MgZn6O7 (space group C2/m, monoclinic), +2.4% uniaxial strain along [010], other dimensions held
functional: DFT-PBEsol
E(ε) − E(0): 4.572 meV/atom
σ (uniaxial, tension positive): 6.534 GPa

ordered AlP0.875As0.125 (space group R3, rhombohedral)
functional: HSE06@PBE
calculated minimum direct energy gap: 1.614 eV

WMo2ReS8 (space group Cm), -3% uniaxial strain along [010]
functional: r²SCAN+D3(BJ)
longest Re–neighbour distance in the first coordination sphere: 2.395 Å
average transverse strain: 0.725 %

RuCuAl2 (space group P4/mmm, tetragonal), -3% biaxial strain in the (100) plane, other dimensions held
functional: DFT-PBE
average DOS within approximately ±0.2 eV of the Fermi level: 0.294 states/eV per atom
average Fermi velocity: 6.628 10⁵ m/s
direction-averaged in-plane stress σ_ip (positive for tension): -12.27 GPa

ordered In0.75Al0.25N (space group Pm, monoclinic), -3% biaxial strain in the (001) plane
functional: DFT (r2SCAN)
volume: 13.7 A^3/atom

wurtzite AlN (space group P63mc)
functional: rev-vdW-DF2
calculated E_gap: 4.19 eV
measured: band gap 6.2 eV (adamantine, 300 K)

MoFeCuMg (space group P4mm, tetragonal), on the lattice of MoFeCuIn
functional: DFT-PBE
average DOS within approximately ±0.2 eV of the Fermi level: 0.845 states/eV per atom
average Fermi velocity: 2.381 10⁵ m/s
degree of spin polarisation around E_F: -20.35 %
maximum local spin moment: 2.146 Bohr magnetons

In3Ga3N4Sb2 (space group Cm, monoclinic), +3% biaxial strain in the (100) plane
functional: r²SCAN+rVV10
remark: doubtful
E(ε) − E(0): 11.03 meV/atom